Calculations on N incorporated on the Si sublattice (site 2 of 2) in tetragonal ZrTiPt2Si2 [P-4m2, no. 115] (substituted fraction x = 1/8) with PBEsol yield a substitution energy of 4.02 eV.
Calculations on Sn incorporated on the Ge sublattice in chalcopyrite ZnGeP2 (substituted fraction x = 1/16) with PBEsol yield a substitution energy of 0.23 eV.
Calculations on Ba incorporated on the Sr sublattice in tetragonal SrZn2Al6 [P4/mmm, no. 123] (substituted fraction x = 1/4) with r2SCAN yield a substitution energy of 0.38 eV.
Calculations on Au incorporated on the Ru sublattice (site 2 of 2) in six-layer hexagonal BaRuO3 (substituted fraction x = 1/6) with vdW-DF2 (remark: doubtful: it includes the strain energy of another functional's geometry) yield a substitution energy of 3.30 eV.
Calculations on Br incorporated on the S sublattice (site 2 of 7) in monoclinic Ta3WS7Se [Cm, no. 8] (substituted fraction x = 1/21) with PET-MAD-S 1.6 (machine-learned potential) (remark: doubtful: it includes the strain energy of another functional's geometry) yield a substitution energy of -0.15 eV.
Calculations on Ni substituting for Si (next to 3 Ru, 4 Sc and 2 Ti) in Sc2TiRu3Si3 [Cm] (1 in 9) with SevenNet-0 (machine-learned potential) yield a substitution energy of 1.53 eV.
With r2SCAN+rVV10, we obtain for Pb incorporated on the Ga sublattice (site 1 of 2) in rhombohedral In3Ga2AlN6 [R3, no. 146] (substituted fraction x = 1/4) a substitution energy of 2.78 eV.
With PBEsol, we obtain for Mo incorporated on the Nb sublattice (14-fold site) in tetragonal Ta3Nb4Fe [P4/mmm, no. 123] (substituted fraction x = 1/16) a substitution energy of 0.20 eV.
With r2SCAN, we obtain for Bi substituting for Te in Sc2Se2Te [Immm] (1 in 9) a substitution energy of 2.07 eV.
Calculations on Al incorporated on the Zn sublattice (site 2 of 3) in orthorhombic Ca2Pt3PdZn4 [C222, no. 21] (substituted fraction x = 1/12) with PBEsol (remark: doubtful: it relaxed to a cell whose proportions differ from the given one's by over 8%) yield a substitution energy of -0.86 eV.
With HSE06, we obtain for Zn incorporated on the Co sublattice in orthorhombic Y5Co2Pt [Fmmm, no. 69] (substituted fraction x = 1/8) a substitution energy of -0.84 eV.
Calculations on As incorporated on the S sublattice (site 2 of 4) in trigonal MgZn3S2Se2 [P3m1, no. 156] (substituted fraction x = 1/12) with PBEsol yield a substitution energy of 2.35 eV.